DFT results

near-interface Ge dangling bond with two Si and one Ge back-bonds at SiO2 on strain-relaxed Si0.25Ge0.75(001), 0.9 Å into the Si0.25Ge0.75 from interface 1, total charge 0, reaction: Ge-H + H2O → Ge-OH + H2
functional: r2SCAN
remark: one path at one site in one model; an end point may not be fully relaxed; the products have a lower arrangement; not checked against measurements
barrier height for the reverse reaction: 0.97 eV

H-Si(111) surface with each top Si atom singly terminated, etch step (*Si)3SiH + Br(g) → (*Si)3Si• + HBr(g) (Br• taking H), 1.15 nm² surface cell
functional: r2SCAN+rVV10
remark: this method missed its lab check on barriers; a barrierless path may exist; semilocal DFT tends to lower or remove radicals' barriers; the product is barely a minimum; the saddle may be that of another motion
transition-state energy relative to the adsorbed products: 0.00 eV
overall activation energy (maximum energy rise from any state to any later state, desorption included): 0.30 eV

SiO2 on Si0.75Ge0.25(110) strained to Si, Si dangling bond (backed by three Si, a centre of the Pb family) near the interface, 0.7 Å into the Si0.75Ge0.25 from interface 2, total charge 0, reaction: Si• + H2O → Si-OH + H
functional: RPBE
remark: one path at one site in one model; the bonds that change differ from those named; the released atom ends up bonded, not free; the products have a lower arrangement; not checked against measurements
barrier height for the reverse reaction: 0.54 eV

amorphous Si2N2O with 1.7 NH2, 3.4 OH and 3.4 NH per nm², reaction NH2* + H2O2 → OOH* + NH3 (surface group's replacement), 1.18 nm² surface cell
functional: RPBE//r2SCAN+rVV10
remark: not checked against measurements; its edge-sharing tetrahedra may be unusually reactive; one patch of a glass that a learned potential made
backward barrier, largest climb from a minimum to a saddle: 1.43 eV

amorphous Si3N4 with 4.3 NH2 and 4.3 NH per nm², etch step (*N)3Si(NH2) + HCl(g) → (*N)2SiCl(NH2) + *NH (HCl breaking the Si-N back bond), initial d(Si–N) = 1.73, 1.73, 1.79, 1.79 Å at one Si site, 1.16 nm² supercell
functional: HSE06-D3(BJ)//r2SCAN+rVV10
remark: r2SCAN+rVV10 missed its lab check on barriers; a higher saddle may lie on the way; its edge-sharing tetrahedra may be unusually reactive; one patch of a glass that a learned potential made; one site of one small amorphous model; the saddle covers only a later part of the step; the saddle covers only part of the step; the surface is metastable, as it has a lower form
energy barrier for the back reaction: 0.04 eV

hydroxylated tetragonal SrTiO3(001), SrO-terminated, with 3.3 OH bridging two Sr and 3.3 lattice OH per nm², etch step *Ti + *OH + HF(g) + NH3(g) → *Ti-F + H2O(g) + NH3(g) (HF turning OH into H2O, with NH3 as the proton's relay, with its F going to Ti), 1.21 nm² surface cell
functional: HSE06-D3(BJ)//r2SCAN+rVV10
remark: not checked against measurements; a higher saddle may lie on the way; the saddle covers only a later part of the step; the saddle covers only part of the step; the surface is metastable, as it has a lower form
E_TS − E_products(ads): 0.10 eV

a-Ta2O5 with 4.7 OH/nm², reaction O-H* + TaCl5 → O-TaCl4* + HCl (first ligand exchange), 1.27 nm² surface cell
functional: RPBE//r2SCAN+rVV10
remark: r2SCAN+rVV10 missed its lab check on barriers; one patch of a glass that a learned potential made; other bonds change too
backward barrier, largest climb from a minimum to a saddle: 0.08 eV

hydroxylated α-cristobalite SiO2(101) with 4.9 single silanols per nm², reaction O-H* + SiMe3Cl + H2O → O-SiMe3* + HCl + H2O (first ligand exchange), 1.63 nm² surface cell
functional: RPBE//r2SCAN+rVV10
remark: r2SCAN+rVV10 missed its lab check on barriers
backward barrier, largest climb from a minimum to a saddle: 1.09 eV

SiO2 on Si(001) (model 2), Si dangling bond (backed by three Si, a centre of the Pb family) near the interface, 1.1 Å into the Si from interface 1, total charge +1, reaction: Si-H → bare Si + H in a nearby bond
functional: HSE06
remark: one path at one site in one model; this method missed its lab check
barrier height for the reverse reaction: 0.72 eV

(2×1) Ge(100) with one hydrogen atom chemisorbed on each atom of the surface dimers, etch step (*Ge)Ge(OH)3 + H2O(g) + NH3(g) → *GeH + Ge(OH)4(g) + NH3(g) (H2O breaking the last Ge-Ge back bond, with NH3 as the proton's relay; once the site has reacted with 2 H2O), 1.28 nm² surface cell
functional: HSE06-D3(BJ)//r2SCAN+rVV10 with a ωB97M-V cluster correction
remark: r2SCAN+rVV10 missed its lab check on barriers; may include the relief of strain in an etched pit
transition-state energy relative to the adsorbed products: 0.53 eV

hydroxyl-covered (0001) face of hexagonal La2O3 with an areal density of 10.0 OH nm⁻², reaction OH* + phenol → OPh* + H2O (surface group's replacement), 1.20 nm² surface cell
functional: rev-vdW-DF2//r2SCAN+rVV10
remark: not checked against measurements; a barrierless path may exist; a higher saddle may lie on the way; the product isn't quite the equation's; the saddle covers only a later part of the step; the saddle covers only part of the step
backward barrier, largest climb from a minimum to a saddle: 0.11 eV

a-HfO2 with 6.7 OH/nm², etch step *Hf + *OH + HF(g) + NH3(g) → *Hf-F + H2O(g) + NH3(g) (HF turning OH into H2O, with NH3 as the proton's relay), 1.19 nm² surface cell
functional: HSE06-D3(BJ)//r2SCAN+rVV10
remark: not checked against measurements; a higher saddle may lie on the way; one patch of a glass that a learned potential made; the product is barely a minimum; the saddle covers only a later part of the step; the saddle covers only part of the step
E_TS − E_products(ads): 0.01 eV

near-interfacial V_O in an amorphous Y2O3/SiO2 bilayer, both layers amorphous, 1.3 Å into the amorphous Y2O3 from interface 1, total charge 0, reaction: among the atoms of the O vacancy + H2, a step that breaks Y-O, Y-H, Y-O and Y-H and forms Y-H, Y-O, Y-H and Y-H
functional: r2SCAN
remark: one path at one site in one model; a more direct path may be much lower; an end point may not be fully relaxed; more than one step, with one saddle converged; the path dips below its end; not checked against measurements
barrier height for the reverse reaction: 1.28 eV

oxygen vacancy near the a-HfO2/a-SiO2 interface (model 2), 1.2 Å into the amorphous SiO2 from interface 1, total charge 0, reaction: Si-Si + H2 → Si-H + H-Si
functional: r2SCAN+rVV10
remark: one path at one site in one model; an end point may not be fully relaxed; may include a change elsewhere in the stack; the products have a lower arrangement; not checked against measurements
barrier height for the reverse reaction: 1.95 eV
energy difference between final and initial states, E_f − E_i: 0.47 eV

nitrogen vacancy near the HfO2/GaN(0001) interface, 6.2 Å into the GaN from interface 2, the N face, (000-1), of GaN against HfO2, total charge +2, reaction: H in the N vacancy → the vacancy + H on a nearby anion
functional: HSE06
remark: one path at one site in one model; an end point may not be fully relaxed; a higher saddle may be missing; the path dips below its end; the products have a lower arrangement; not checked against measurements
barrier height for the reverse reaction: 0.86 eV

hydroxylated (0001) surface of α-Al2O3 with a bridging OH density of 15.3 nm⁻², reaction O-H* + O-SiH(NMe2)2* → (O)2SiH(NMe2)* + HNMe2 (later ligand exchange; following O-H* + SiH(NMe2)3 → O-SiH(NMe2)2* + HNMe2; the grafted Si is bonded to one O of the surface), 1.37 nm² surface cell
functional: HSE06-D3(BJ)//r2SCAN+rVV10
remark: r2SCAN+rVV10 missed its lab check on barriers; a higher saddle may lie on the way; a lower path may exist; other bonds change too; the by-product is still bonded
barrier for the back reaction of the adsorbed products: 0.72 eV

regular Si-O bond near the interface of HfO2/nitrided SiO2 on Si(001), 1.4 Å into the amorphous SiO2 from interface 2, the first interface of SiO2 with HfO2, total charge 0, reaction: Si-O + H2O → Si-OH + H-O
functional: r2SCAN+rVV10
remark: one path at one site in one model; not checked against measurements
barrier height for the reverse reaction: 0.40 eV

near-interface O vacancy in HfO2/SiO2/strained Si0.75Ge0.25(001) (in-plane lattice constant of Si), 0.3 Å into the Si0.75Ge0.25 from interface 1, the upper (001) face of Si0.75Ge0.25 against SiO2, total charge 0, reaction: Si-Si + H2S → Si-SH + H-Si
functional: r2SCAN
remark: one path at one site in one model; an end point may not be fully relaxed; more than one step, with one saddle converged; the path dips below its end; not checked against measurements
barrier height for the reverse reaction: 0.24 eV

otherwise H-covered GaN(0001)-2×2 with N adatoms, reaction OH* + H* → H2O(g) (recombinative desorption) at an adatom and the nearest rest atom (N-H and Ga-OH), 1.05 nm² cell
functional: RPBE//r2SCAN+rVV10
remark: r2SCAN+rVV10 missed its lab check on barriers; other bonds change too; the saddle may be that of another motion
barrier for the back reaction of the adsorbed products: 2.44 eV
overall activation energy, largest rise from any state to a later one, with desorption included: 2.85 eV

an In dangling bond (backed by two P and one O) near the interface of Al2O3 on In-terminated InP(001), 0.4 Å into the InP from interface 2, the lower cation-terminated (001) face of InP against Al2O3, total charge 0, reaction: In-H + H′2 → In-H′ + HH′
functional: r2SCAN+rVV10
remark: one path at one site in one model; the products have a lower arrangement; not checked against measurements
barrier height for the reverse reaction: 0.41 eV
energy difference between final and initial states, E_f − E_i: 0.23 eV

ordinary bond between two Si atoms near the boundary between SiO2 and Si0.5Ge0.5(001) epitaxially strained to Si, 1.6 Å into the Si0.5Ge0.5 from interface 1, total charge 0, reaction: Si-Si + NH3 → Si-NH2 + H-Si
functional: HSE06
remark: one path at one site in one model; the bonds that change differ from those named; an end point may not be fully relaxed; not checked against measurements
barrier height for the reverse reaction: 1.69 eV

a Si dangling bond (backed by two Si and one O) near the interface of HfO2 on Si(001), 0.4 Å into the Si from interface 1, the upper (001) face of Si against HfO2, total charge 0, reaction: Si-F + H2O → Si-OH + HF
functional: HSE06
remark: one path at one site in one model; an end point may not be fully relaxed; the climb out of an intermediate well exceeds this barrier; more than one step, with one saddle converged; not checked against measurements
barrier height for the reverse reaction: 0.06 eV

hydroxylated wurtzite ZnO(10-10), with 3.0 terminal OH, 3.0 bridging OH and 3.0 H2O per nm², etch step *Zn + *OH + HF(g) + HF(g) → *Zn-F + HF(g) + H2O(g) (HF turning OH into H2O, with a second HF as the proton's relay), 1.34 nm² cell
functional: rev-vdW-DF2//r2SCAN+rVV10
remark: not checked against measurements; a barrierless path may exist; a higher saddle may lie on the way; the saddle covers only a later part of the step; the saddle covers only part of the step
transition-state energy relative to the adsorbed products: 0.25 eV

V_N near the SiO2/GaN interface on the polar faces of GaN, 3.9 Å into the GaN from interface 1, the Ga face, (0001), of GaN against SiO2, total charge +1, reaction: the N vacancy + H2 → 2 H on its cations
functional: r2SCAN
remark: one path at one site in one model; the H2 is bound to the site; the products have a lower arrangement; not checked against measurements
barrier height for the reverse reaction: 1.92 eV
energy difference between final and initial states, E_f − E_i: -1.87 eV

Cl-terminated Si0.5Ge0.5(100)-(2×1) surface with one Cl per dimer atom, etch step (*Si)GeCl3 + Cl(g) → *Si• + GeCl4(g) (Cl• breaking the last Ge-Si back bond, from the Ge side; once the site has reacted with 2 Cl2), one Ge at the site coordinated before the step to Cl at 2.17, 2.17 and 2.17 Å and Si at 2.52 Å, 1.22 nm² simulation cell
functional: r2SCAN+rVV10
remark: this method missed its lab check on barriers; includes the strain of a crowded layer; its electronic state is in doubt; one random arrangement of the alloy; semilocal DFT tends to lower or remove radicals' barriers
E_TS − E_products(ads): 3.68 eV

clean GaP(110) surface, etch step *GaBr2 + Br2(g) → *GaBr2-Br + Br (on 1 P), where Br is shared with Ga (Br2 splitting its Br-Br bond; once the site has reacted with 2 Br2), 1.25 nm² surface cell
functional: r2SCAN+rVV10
remark: not checked against measurements; a barrierless path may exist; a higher saddle may lie on the way; a lower path may exist; the molecule first splits at other atoms; the saddle covers only a later part of the step; the saddle covers only part of the step
energy barrier for the reverse reaction: 0.04 eV

hydroxylated anatase TiO2(001) (4.7 terminal OH nm⁻²), reaction O-Ti(OMe)3* + H2O → O-Ti(OH)(OMe)2* + MeOH (co-reactant's ligand exchange; following O-H* + Ti(OMe)4 → O-Ti(OMe)3* + MeOH; the grafted Ti is bonded to one O and one OH of the surface), 1.28 nm² surface cell
functional: ωB97M-V//r2SCAN+rVV10
remark: r2SCAN+rVV10 missed its lab check on barriers; a higher saddle may lie on the way; the barrier may be largely the molecule's release from another site; the saddle covers only a later part of the step; the saddle covers only part of the step
barrier for the back reaction of the adsorbed products: 0.04 eV

clean (111) surface of rhodium, etch step CCl4(g) → CCl3 (on 2 Rh) + Cl (on 3 Rh), where the CCl3 is held only through its Cl, with no bond from its C to the surface (CCl4 breaking its C-Cl bond), 0.99 nm² surface cell
functional: rev-vdW-DF2//r2SCAN+rVV10
remark: not checked against measurements; a far lower form of the product probably exists; its electronic state is in doubt; r2SCAN+rVV10's magnetism here may be an artefact
energy barrier for the back reaction: 0.34 eV

intact Si–O bond near the interface between Si4O5N2 and Si(001), 1.4 Å into the amorphous Si4O5N2 from interface 1, total charge 0, reaction: among the atoms of Si-O + H2, a step that breaks H-H and forms Si-H and O-H
functional: RPBE
remark: one path at one site in one model; a more direct path may be much lower; the products have a lower arrangement; not checked against measurements
barrier height for the reverse reaction: 0.98 eV

a regular Al-O bond near the interface of Al2O3 on Ge(001), 0.9 Å into the amorphous Al2O3 from interface 1, the upper (001) face of Ge against Al2O3, total charge 0, reaction: Al-O + HF → Al-F + H-O
functional: HISS
remark: one path at one site in one model; a route with other bond changes is lower; the end is hardly a minimum; not checked against measurements
barrier height for the reverse reaction: 0.03 eV

Ge(001)-2x1:H, reaction GeH4(g) + H* → GeH3* + H2(g) (exchange with a surface group; the molecule's Ge atom gives one of its own H atoms to the leaving group, and takes the surface's) at a surface Sn atom next to Ge, 2.56 nm² surface cell
functional: RPBE//r2SCAN+rVV10
remark: not checked against measurements; the path's product lies well above the lowest
barrier for the back reaction of the adsorbed products: 1.45 eV

near-interface V_O at the 4H-SiC(0001)/Al2O3 interface, 3.4 Å into the amorphous Al2O3 from interface 1, the Si face, (0001), of 4H-SiC against Al2O3, total charge +1, reaction: H in the O vacancy → the vacancy + H on a nearby anion
functional: HSE06
remark: one path at one site in one model; may include a change elsewhere in the stack; more than one step, with one saddle converged; the products have a lower arrangement; not checked against measurements
barrier height for the reverse reaction: 1.37 eV